First-principles data

According to a mean-field microkinetic model on optB88-vdW//rev-vdW-DF2 (worse than guessing on published processes), thermal ALD of IrSi on Si-terminated IrSi(011) (axes b < a < c) from Ir(C2H4)2Cp, then Si2Cl6, then H2 (doses: 10 Pa for 2 s then 100 Pa for 10 s then 100 Pa for 10 s, with 5 s purges) (remark: this model missed its lab check; growth from the precursor alone may be false; the model has no sink for the precursor's carbon, so any that stays limits growth; self-limited growth, off the film's composition, with solid C favoured) has a net number of Ir atoms deposited per unit area per cycle at 400 °C of 5.8 atoms/nm² and a net number of Si atoms deposited per unit area per cycle at 400 °C of 1.7 atoms/nm².